First-principles data

[PET-OMat-S+D3(BJ) (machine-learned potential)] In2ScLuN4 (R-3m): shear modulus (Hill average) = 98.61 GPa, Young's modulus (Hill average) = 250.7 GPa, elastic constant C11 = 352.7 GPa, elastic constant C12 = 114.1 GPa, elastic constant C13 = 97.68 GPa, elastic constant C33 = 320.5 GPa
[MACE-MPA-0 (machine-learned potential)] HfCu2Ba2S5 (C2/m): shear modulus (Hill average) = 27.98 GPa, Young's modulus (Hill average) = 71.82 GPa, Poisson's ratio (Hill average) = 0.283, longitudinal speed of sound in a polycrystal = 4.138 km/s, transverse speed of sound in a polycrystal = 2.275 km/s, elastic Debye temperature = 266.5 K
[SevenNet-0 (machine-learned potential)] Zn3Rh2Ni (P4/mmm): shear modulus (Hill average) = 56.11 GPa, Young's modulus (Hill average) = 152.2 GPa, elastic constant C11 = 229.7 GPa, elastic constant C12 = 156.6 GPa, elastic constant C13 = 154.9 GPa, elastic constant C33 = 201.4 GPa
[SevenNet-0 (machine-learned potential)] Au2AsPO8 (C2): shear modulus (Hill average) = 12.97 GPa, Young's modulus (Hill average) = 33.22 GPa, highest zone-centre vibration of the computed cell = 949.7 cm⁻¹, energy of mixing from AuPO4 and AuAsO4 in the C2/c structure = 3.832 meV/atom, Poisson's ratio (Hill average) = 0.281, longitudinal speed of sound in a polycrystal = 2.780 km/s
[N12] CaLiBN2 (I-4m2): shear modulus (Hill average) = 13.37 GPa, Young's modulus (Hill average) = 37.59 GPa, elastic constant C11 = 79.26 GPa, elastic constant C12 = 65.90 GPa, elastic constant C13 = 50.85 GPa
[PET-MAD-S 1.6 (machine-learned potential)] NaLuPoTe (R3m), 1 + 1 superlattice: shear modulus (Hill average) = 20.93 GPa, Young's modulus (Hill average) = 51.14 GPa, highest zone-centre vibration of the computed cell = 140.3 cm⁻¹, Poisson's ratio (Hill average) = 0.222, longitudinal speed of sound in a polycrystal = 2.869 km/s, transverse speed of sound in a polycrystal = 1.716 km/s
[SevenNet-0+D3(BJ) (machine-learned potential)] SnZn2SiO6 (R3): shear modulus (Hill average) = 40.88 GPa, Young's modulus (Hill average) = 113.3 GPa, elastic constant C11 = 318.8 GPa, elastic constant C12 = 162.4 GPa, elastic constant C13 = 89.29 GPa, elastic constant C33 = 221.7 GPa
[PET-OMat-S (machine-learned potential)] In2CuAgS4 (I-42m): shear modulus (Hill average) = 19.16 GPa, Young's modulus (Hill average) = 51.88 GPa, elastic constant C11 = 74.41 GPa, elastic constant C12 = 54.29 GPa, elastic constant C13 = 50.40 GPa, elastic constant C33 = 72.94 GPa
[HISS] In2Ti6O (P-3m1) (remark: doubtful: the cell is unstable against strain in DFT): shear modulus (Hill average) = 83.71 GPa, Young's modulus (Hill average) = 210.0 GPa, elastic constant C11 = 255.4 GPa, elastic constant C12 = 88.93 GPa, elastic constant C13 = 74.97 GPa, elastic constant C33 = 295.5 GPa
[PET-MAD-S 1.6 (machine-learned potential)] InSc4B2S (P-6m2): shear modulus (Hill average) = 29.28 GPa, Young's modulus (Hill average) = 77.27 GPa, elastic constant C11 = 106.7 GPa, elastic constant C12 = 63.39 GPa, elastic constant C13 = 42.99 GPa, elastic constant C33 = 130.1 GPa
[PET-MAD-S 1.6 (machine-learned potential)] Bi2PbK2 (Ibam): shear modulus (Hill average) = 6.52 GPa, Young's modulus (Hill average) = 16.69 GPa, highest zone-centre vibration of the computed cell = 132.8 cm⁻¹, Poisson's ratio (Hill average) = 0.280, longitudinal speed of sound in a polycrystal = 2.025 km/s, transverse speed of sound in a polycrystal = 1.119 km/s
[SevenNet-0 (machine-learned potential)] Co3Ru3TiTa (P4mm): shear modulus (Hill average) = 44.80 GPa, Young's modulus (Hill average) = 125.8 GPa, elastic constant C11 = 248.5 GPa, elastic constant C12 = 191.2 GPa, elastic constant C13 = 201.7 GPa, elastic constant C33 = 285.5 GPa
[PET-OMat-S (machine-learned potential)] MnHgSSe (Cm) (remark: not the ground state): shear modulus (Hill average) = 13.66 GPa, Young's modulus (Hill average) = 37.55 GPa, highest zone-centre vibration of the computed cell = 262.7 cm⁻¹, Poisson's ratio (Hill average) = 0.374, longitudinal speed of sound in a polycrystal = 3.418 km/s, transverse speed of sound in a polycrystal = 1.531 km/s
[PBEsol] Ga3AlC2O2 (Fmm2): shear modulus (Hill average) = 85.53 GPa, Young's modulus (Hill average) = 215.3 GPa, highest zone-centre vibration of the computed cell = 765.8 cm⁻¹, energy of mixing from Al2CO and Ga2CO in the P-4m2 structure = -9.287 meV/atom, Poisson's ratio (Hill average) = 0.259, longitudinal speed of sound in a polycrystal = 7.175 km/s
[PBEsol] GaIn5P5Sb (Pmm2): shear modulus (Hill average) = 30.00 GPa, Young's modulus (Hill average) = 77.70 GPa, Poisson's ratio (Hill average) = 0.295, Vickers hardness (empirical estimate) = 4.529 GPa, longitudinal speed of sound in a polycrystal = 4.574 km/s, transverse speed of sound in a polycrystal = 2.466 km/s
[PBEsol] HfMgO3 (R-3): shear modulus (Hill average) = 77.33 GPa, Young's modulus (Hill average) = 198.9 GPa, elastic constant C11 = 295.7 GPa, elastic constant C12 = 135.5 GPa, elastic constant C13 = 82.00 GPa, elastic constant C33 = 230.3 GPa
[PBEsol] Cd3HgS2Se2 (Pmm2): shear modulus (Hill average) = 15.93 GPa, Young's modulus (Hill average) = 43.67 GPa, Poisson's ratio (Hill average) = 0.371, longitudinal speed of sound in a polycrystal = 3.610 km/s, transverse speed of sound in a polycrystal = 1.637 km/s, elastic Debye temperature = 184.2 K
[PET-OMAD-S (machine-learned potential)] MoAuAl (I4mm): shear modulus (Hill average) = 47.72 GPa, Young's modulus (Hill average) = 131.3 GPa, elastic constant C11 = 278.2 GPa, elastic constant C12 = 130.2 GPa, elastic constant C13 = 131.5 GPa, elastic constant C33 = 241.1 GPa
[HISS] IrCdRbBr5Cl (P1): shear modulus (Hill average) = 6.88 GPa, Young's modulus (Hill average) = 18.06 GPa, highest zone-centre vibration of the computed cell = 306.9 cm⁻¹, energy of mixing from RbCdIrCl6 and RbCdIrBr6 in the P312 structure = 0.215 meV/atom, Poisson's ratio (Hill average) = 0.313, longitudinal speed of sound in a polycrystal = 2.371 km/s
[PET-OMat-S (machine-learned potential)] GaIn4AsSb4 (R3m): shear modulus (Hill average) = 18.86 GPa, Young's modulus (Hill average) = 48.71 GPa, elastic constant C11 = 68.43 GPa, elastic constant C12 = 27.23 GPa, elastic constant C13 = 20.73 GPa, elastic constant C33 = 76.13 GPa
[PET-OMat-S (machine-learned potential)] AuScO2 (R-3m): shear modulus (Hill average) = 35.95 GPa, Young's modulus (Hill average) = 98.54 GPa, elastic constant C11 = 181.3 GPa, elastic constant C12 = 58.38 GPa, elastic constant C13 = 101.2 GPa, elastic constant C33 = 330.6 GPa
[PET-OMAD-S (machine-learned potential)] Ru2Nb2VTa3 (Fmmm): shear modulus (Hill average) = 80.26 GPa, Young's modulus (Hill average) = 213.4 GPa, highest zone-centre vibration of the computed cell = 256.9 cm⁻¹, energy of mixing from Ta2NbRu and V2NbRu in the P4/mmm structure = 30.29 meV/atom, Poisson's ratio (Hill average) = 0.329, longitudinal speed of sound in a polycrystal = 4.955 km/s
[PET-OMAD-S+D3(BJ) (machine-learned potential)] Li2HfI6 (P-31m): shear modulus (Hill average) = 13.45 GPa, Young's modulus (Hill average) = 32.83 GPa, elastic constant C11 = 42.47 GPa, elastic constant C12 = 10.17 GPa, elastic constant C13 = 8.36 GPa, elastic constant C33 = 38.03 GPa
[PBEsol] BiTaGa2O8 (Cmmm): shear modulus (Hill average) = 88.90 GPa, Young's modulus (Hill average) = 231.1 GPa, Poisson's ratio (Hill average) = 0.300, longitudinal speed of sound in a polycrystal = 6.227 km/s, transverse speed of sound in a polycrystal = 3.329 km/s
[PET-OMat-S (machine-learned potential)] SnPbSSe (P2/m): shear modulus (Hill average) = 23.87 GPa, Young's modulus (Hill average) = 61.09 GPa, Poisson's ratio (Hill average) = 0.280, longitudinal speed of sound in a polycrystal = 3.441 km/s, transverse speed of sound in a polycrystal = 1.903 km/s, elastic Debye temperature = 209.1 K
[SevenNet-l3i5 (machine-learned potential)] YLaH4 (P4/nmm), 2 + 2 superlattice: shear modulus (Hill average) = 26.23 GPa, Young's modulus (Hill average) = 70.47 GPa, Poisson's ratio (Hill average) = 0.343, longitudinal speed of sound in a polycrystal = 4.784 km/s, transverse speed of sound in a polycrystal = 2.337 km/s, elastic Debye temperature = 329.4 K
[PET-MAD-S 1.6 (machine-learned potential)] ordered GeS0.2Se0.8 (C2/m): shear modulus (Hill average) = 36.27 GPa, Young's modulus (Hill average) = 89.91 GPa, Poisson's ratio (Hill average) = 0.239, longitudinal speed of sound in a polycrystal = 4.433 km/s, transverse speed of sound in a polycrystal = 2.595 km/s, elastic Debye temperature = 306.1 K
[PET-OMat-S (machine-learned potential)] CoIr2Si6 (P-3m1): shear modulus (Hill average) = 44.28 GPa, Young's modulus (Hill average) = 122.3 GPa, elastic constant C11 = 225.9 GPa, elastic constant C12 = 117.9 GPa, elastic constant C13 = 162.2 GPa, elastic constant C33 = 220.1 GPa
[PET-OMat-S (machine-learned potential)] Bi2PbZn (I-42d): shear modulus (Hill average) = 11.73 GPa, Young's modulus (Hill average) = 31.31 GPa, elastic constant C11 = 40.14 GPa, elastic constant C12 = 26.25 GPa, elastic constant C13 = 27.13 GPa, elastic constant C33 = 42.80 GPa
[MACE-MPA-0 (machine-learned potential)] Ba3O2S (P-3m1): shear modulus (Hill average) = 25.47 GPa, Young's modulus (Hill average) = 65.47 GPa, elastic constant C11 = 81.20 GPa, elastic constant C12 = 38.05 GPa, elastic constant C13 = 33.05 GPa, elastic constant C33 = 86.78 GPa
[PBEsol] Ga5P2Sb3 (Imm2): shear modulus (Hill average) = 37.71 GPa, Young's modulus (Hill average) = 93.97 GPa, Poisson's ratio (Hill average) = 0.246, Vickers hardness (empirical estimate) = 5.694 GPa, longitudinal speed of sound in a polycrystal = 4.643 km/s, transverse speed of sound in a polycrystal = 2.695 km/s
[HSE06] RbCsHg2As2 (P-3m1): shear modulus (Hill average) = 16.27 GPa, Young's modulus (Hill average) = 40.66 GPa, elastic constant C11 = 71.96 GPa, elastic constant C12 = 29.29 GPa, elastic constant C13 = 8.13 GPa, elastic constant C33 = 33.92 GPa